DFT results

- Na2V2O3S3 [R3m]: DFT (PBE) formation energy -1.38 eV atom⁻¹
- Al2Rh [Fm-3m]: PET-OMat-S (machine-learned potential) formation energy -0.68 eV atom⁻¹
- ordered Si1.5Ge0.5C [Cm], +1.5% biaxial strain in the (001) plane: DFT (r2SCAN) a 12.28 Å, length of lattice vector b 3.343 Å, c lattice constant 8.216 Å, theoretical density 3.711 g/cm3, average distance from each atom to its closest neighbor 1.986 Å, shortest bond length from Si to its first coordination sphere 1.875 Å
- V2NbO6 [P-3m1], on the lattice of NbZr2O6: r²SCAN+D3(BJ)-ATM magnetic moment per atom 0.33 μ_B/atom
- B2 RuAl [Pm-3m]: DFT (r2SCAN) density of states within about 0.2 eV of the Fermi energy 0.757 states/eV per atom, mean magnitude of the group velocity on the Fermi surface 5.814 10⁵ m/s, Drude plasma energy ħω_p averaged over directions 8.053 eV, direction-averaged ρλ 5.519 10⁻¹⁶ Ω m²
- GeSi3O8 [C2]: hybrid DFT (HSE06) calculated smallest direct gap 6.551 eV
- TaNbO5 [P21/m], -3% biaxial strain in the (001) plane: DFT (PBEsol) longest O–neighbour distance in the first coordination sphere 2.266 Å, ε_⊥ (normal to the (001) plane) 2.505 %
- GeSi2N4 [Cc], -0.75% biaxial strain in the (001) plane: PET-OMat-S (machine-learned potential) cell volume per atom 10.3 A^3/atom